DFT results

Compound & Symmetry & Case & Functional & Remark & Result & measured \\
\hline
Co (cobalt) & - & (001)-oriented slab, about 12 Å thick & GGA-PBE & - & mean density of states in a window of roughly ±0.2 eV centred on E_F 1.154 states/eV per atom; spin polarization near E_F -73.61 %; maximum local spin moment 1.879 μB & - \\
wurtzite SiGe & P63mc, #186 & - & r²SCAN & - & lattice parameter a 3.904 angstrom; c-axis length 6.452 angstrom; mass density 3.928 g/cc; mean nearest-neighbour (NN) spacing 2.396 angstrom; d_min (non-H atoms only) 2.396 angstrom & - \\
MoSeTe & P-3m1, #164 & nanosheet, 2 layers & PBE+D3(BJ) & - & ionization potential (IP) 5.38 eV & - \\
BaHfN2(11-20) surface & R3m, #160 & 7.3 Å film & GGA-PBEsol & - & ionization potential (IP) 3.00 eV & - \\
ZnInAlS4 & R3m, #160 & neutral In_{Zn}, 28-atom cell, from the pure elements & r²SCAN & doubtful: it includes the strain energy of another functional's geometry & formation energy 1.12 eV & - \\
Li15Si4 & I-43d & neutral Li vacancy (12-fold site), 38-atom cell, Li-rich & GGA-PBEsol & - & formation energy 1.61 eV & - \\
Ca3SiO & Imma & neutral Ca vacancy (11-fold site), 30-atom cell, from the pure elements & GGA-PBE & doubtful: it includes the strain energy of another functional's geometry & formation energy 1.93 eV & - \\
WMoTe4 & - & P substituting for Te (site 2 of 4) in a sheet, 4.17% P & GGA-PBEsol & doubtful & work function Φ 4.51 eV & - \\
AlBN2 & - & (11-20)-oriented slab, about 7 Å thick ({110} on the underlying cubic axes) & GGA-PBEsol & - & electron affinity χ 2.89 eV & - \\
NiP3 (nickel triphosphide) & Im-3, #204 & neutral v_{P}, 32-atom cell, Ni-rich & LDA & doubtful: it includes the strain energy of another functional's geometry & formation energy 1.47 eV & - \\
TaNb(010) surface & Cmmm, #65 & 9.3 Å film & MACE-MPA-0 (machine-learned potential) & - & specific surface energy 2.18 J m⁻² & - \\
TiSnS4 & Cm, #8 & nanosheet, 1 layer & PBE+D3(BJ) & - & mean nearest-neighbour (NN) spacing 2.472 angstrom; thickness t measured between outermost atomic centres 2.923 angstrom; lattice parameter a 3.516 angstrom; b-axis length 6.221 angstrom & - \\
VFeCoSi & F-43m & neutral Co-on-Fe antisite, 32-atom cell & PW91 & - & mean density of states in a window of roughly ±0.4 eV centred on E_F 0.625 states/eV per atom; spin polarization near E_F 61.94 %; net spin magnetic moment per cell 16.49 μB; maximum local spin moment 1.069 μB & - \\
TiCrO4 & Cmmm, #65 & - & WC & - & mean density of states in a window of roughly ±0.2 eV centred on E_F 0.261 states/eV per atom; spin polarization near E_F 100 %; maximum local spin moment 2.038 μB & - \\
Hf2Nb2Mo2C5 & Cm & W substituting for Mo (site 2 of 2), 25% W & GGA-PBE & - & mean density of states in a window of roughly ±0.4 eV centred on E_F 0.347 states/eV per atom & - \\
SrAl4 & I4/mmm, #139 & - & r²SCAN & - & mean density of states in a window of roughly ±0.4 eV centred on E_F 0.245 states/eV per atom & - \\
rock-salt magnesium selenide & - & neutral v_{Se}, 54-atom cell & r²SCAN & - & average nearest-neighbor outward relaxation at the defect site -0.094 angstrom; largest displacement of a host atom 0.094 angstrom & - \\
Ta2WMo2(100) surface & C2/m, #12 & 13.1 Å film & GGA-PBEsol & - & work function Φ 3.68 eV & - \\
Ag7Cu6Al & Pm, #6 & neutral v_{Ag} (next to 8 Ag, 2 Al and 2 Cu), 28-atom cell, from the pure elements & GGA-PBEsol & - & formation energy 0.81 eV & - \\
fergusonite YNbO4 & C2/c & neutral Y vacancy, 24-atom cell, from the pure elements & SevenNet-0+D3(BJ) (machine-learned potential) & - & formation energy 14.83 eV & - \\
La4Ti5Te3O24 & P1, #1 & neutral v_{Ti} (site 1 of 5), 36-atom cell, from the pure elements & GGA-PBE & - & formation energy 11.14 eV & - \\
L12 NbCo3(111) surface & Pm-3m, #221 & 6.2 Å film & GGA-PBEsol & - & mean density of states in a window of roughly ±0.2 eV centred on E_F 1.767 states/eV per atom & - \\
B2 iron monoaluminide(110) surface & - & 10.1 Å film & GGA-PBEsol & - & mean density of states in a window of roughly ±0.2 eV centred on E_F 1.010 states/eV per atom; spin polarization near E_F -54.77 %; maximum local spin moment 1.851 μB & - \\
Sc2Al(11-20) surface & P63/mmc, #194 & 4.9 Å film & GGA-PBE & - & work function Φ 3.39 eV & - \\
Nb3SnS8 & - & sheet & GGA-PBEsol & - & lattice parameter a 7.035 angstrom; mean nearest-neighbour (NN) spacing 2.473 angstrom; thickness t measured between outermost atomic centres 2.909 angstrom; mean nearest-neighbour (NN) distance of sulfur for a coordination number of 3 2.497 angstrom & - \\
anatase-type tin dioxide & - & - & LDA & - & formation enthalpy -1.97 eV atom⁻¹ & SnO2 (P42/mnm): formation enthalpy -138.1 kcal/mol (291 K) \\
CdZn4Se5(11-20) surface & R3m, #160 & 6.2 Å film & rev-vdW-DF2 & - & ionization potential (IP) 5.84 eV & - \\
ZnHgSeTe & R3m & (11-20) surface, 8.6 Å film & HSE & - & calculated smallest direct gap 1.847 eV & - \\
InGaAlN3 & P3m1, #156 & - & LDA & - & calculated maximum gap around the Fermi energy 0.915 eV; calculated highest occupied to lowest unoccupied eigenvalue gap 0.915 eV & - \\
ScAlN2 & P3m1, #156 & neutral v_{Sc} (site 4 of 4), 48-atom cell & GGA-PBE & - & net spin magnetic moment per cell 2.999 μB; maximum local spin moment 0.477 μB & - \\
MgAgSb (magnesium silver antimonide) & F-43m, #216 & (110) surface plane, 9.2 Å film & r²SCAN & - & work function Φ 3.98 eV & - \\
Al4Sb3Bi & P-4m2, #115 & - & GGA-PBE & - & average volume per atom 31.0 A^3/atom & - \\